| crystal | system | theory | remark | co-adsorption energy of both molecules before reaction (negative if bound) [eV] | reaction energy (from the separated reactants to the separated products) [eV] | reaction energy (from the separated reactants to the adsorbed products, before desorption) [eV] | desorption energy of both gaseous products [eV] |
|---|---|---|---|---|---|---|---|
| α-cristobalite SiO2(101) with single silanols (one OH per surface Si) at 4.9 per nm² | reaction O-Ni(iPr-amd)* + H2O + H2O → O-Ni(OH)* + HiPr-amd + H2O (co-reactant's ligand exchange; following O-H* + Ni(iPr-amd)2 → O-Ni(iPr-amd)* + HiPr-amd; the grafted Ni is bonded to one O and one OH of the surface; iPr-amd = N,N'-diisopropylacetamidinato), 1.63 nm² surface cell | ωB97M-V//r²SCAN+rVV10 | not checked against measurements; the reference surface isn't in its lowest form; the reference surface relaxed to a lower form | -1.58 | 0.63 | -1.46 | 2.08 |